Computed values

| Compound | Case | Functional | Remark | Result |
|---|---|---|---|---|
| (Sr, Sn)-codoped w-GaN with Sr on 8.33% and Sn on 8.33% of cation sites | cell and ions relaxed to zero stress, one Ga40Sr4Sn4N48 SQS cell, single ferroelectric domain | PBEsol | the same calculation in r2SCAN+rVV10 missed its lab check | piezoelectric modulus d33 3.8 pm/V; piezoelectric modulus d31 -2.0 pm/V; piezoelectric modulus d15 -4.7 pm/V; substrate-clamped piezoelectric response d33,f along c 2.55 pm/V |
| Ru diffusion along the Rh(111)/Ti-terminated TiN(111) coincidence interface | commensurate 16:13 interface supercell, rotated 13.9°, TiN strained -0.4%/-0.4% | RPBE | the same calculation in r2SCAN missed its lab check; an idealized interface; metastable, as the host can rebuild around the defect | sum of migration energy along [-101] and any defect formation energy 3.37 eV; sum of migration energy along [1-21] and any defect formation energy 3.37 eV |